Simulation summary

1. zircon-type HfSiO4, ruthenium incorporated on the silicon sublattice: r²SCAN with HSE06 band edges (remark: less sure for a partly filled d or f shell; an unsure finite-size correction; the host's gap may be too narrow) transition level (4−/3−) above E_v 6.13 eV, transition level (4−/3−) below E_c 1.11 eV
2. Ga-Zn-O in the amorphous phase (Ga:Zn at. ratio 5:1), O atom (neighbours Ga at 1.86 Å (which has 4 O), Ga at 1.87 Å (4 O), Zn at 1.97 Å (4 O); 2.23 Å from the defect) at an O vacancy (charge +2; the missing O was bonded to 2 Ga and 1 Zn; nearest metals Ga at 2.0 Å, Zn at 2.4 Å, Ga at 2.9 Å, Ga at 3.0 Å and Ga at 3.1 Å), broadening of 1 eV, energy axis shifted so the ZnO peak matches experiment: r²SCAN with a full core hole (remark: not checked against measurements; a learned potential made the glass; includes a lasting rearrangement of the glass) oxygen K-edge photoabsorption cross section at peak 1 of 2 1.43 Mb, peak absorption cross section at the oxygen K edge (2nd peak out of 2) 1.03 Mb
3. C_i near the interface of nitrided SiO2 with polar-face 4H-SiC, 0.6 Å into the amorphous SiO2 from interface 2, the C face, (000-1), of 4H-SiC against nitrided SiO2, bonded to 1 C + 1 O at charge +2, bonded to 1 C + 1 O + 1 Si at charge -2: HISS (remark: one site in one model; shallow levels aren't counted; includes a wider rearrangement of the stack; the defect moves or rebonds away from this site) q(E_F = E_VBM), 4H-SiC 2 e, thermodynamically stable charge state with the Fermi level at the 4H-SiC CBM -1 e
4. a 3-atom Mn cluster on 4H-SiC(0001), with one H on each top Si atom, lowest form found, including any reaction with the surface: r²SCAN+rVV10 (remark: it reacts with the surface, and a lower structure may well be missing) minimum Mn–Mn distance within the cluster 2.54 Å, shortest interatomic distance to H in the surface 1.73 Å, sum of the Bader charges of the cluster atoms 2.43 e, net spin magnetisation of the cluster by Hirshfeld partitioning 2.9 Bohr magnetons, cluster–substrate binding energy excluding the relaxation of the detached cluster (positive = bound) 3.43 eV
5. bare Ru(0001), C atom (bonded to H, 2 C and Hf; C-C 1.40 to 1.43 Å, C-Hf 2.50 Å; one of 3 alike) of intact adsorbed Hf(MeCp)2Me(OMe), coverage 0.63 per nm²: r²SCAN+rVV10 (remark: partly dissociated, with a bond stretched by over 18%; at best metastable, as a reacted form is lower) r(C-H) 1.08 Å, height along the surface normal, measured from the adsorbate-free slab's topmost heavy atom 3.1 Å
6. F-43m AlAs containing 3.4×10²⁰ cm⁻³ of Be_Al defects (1.56% of Al sites), periodically repeated neutral dopants, lattice constants fixed at the undoped r2SCAN values, no SOC: TASK on r²SCAN geometries (remark: not checked against measurements) height of the valence-band maximum (VBM) above the Fermi energy 0.090 eV, conduction band edge energy measured from the Fermi level 2.517 eV
7. gaseous BH(NMe2), name: (dimethylamido)hydridoboron: binary-encounter-Bethe (BEB) theory on G0W0 levels//ωB97X-D3(BJ) (remark: not checked against measurements) E(σ_max) for electron-impact ionization 72 eV
8. Ba/Ta co-substituted HfO2 (monoclinic, P21/c) with cation fractions of 3.12% and 6.25%, respectively, fully relaxed, single Hf29Ta2BaO64 SQS: r²SCAN+rVV10 (remark: not checked against measurements) minimum pseudocubic lattice parameter 5.107 Å, intermediate pseudocubic lattice parameter 5.201 Å, max(a_pc, b_pc, c_pc) 5.260 Å